Simulation summary

a-InGaZnO4 (low density, 5.24 g/cc), O atom (of a hydroxyl; neighbours Zn at 1.95 Å (which has 4 O), In at 2.19 Å (6 O); H at 0.963 Å; 0.96 Å from the defect) at interstitial H (charge -1; as a hydroxyl; nearest metals Zn at 2.5 Å, Ga at 2.7 Å, In at 2.9 Å, Ga at 3.3 Å and Ga at 3.6 Å) by r2SCAN (remark: such values missed their lab check; a learned potential made the glass; metals trap two of the electrons, and in HSE06 such forms are almost never as stable as charge +1; includes a lasting rearrangement of the glass) → ¹⁷O QCC (C_Q) -7.43 MHz, asymmetry parameter η of the electric field gradient tensor 0.85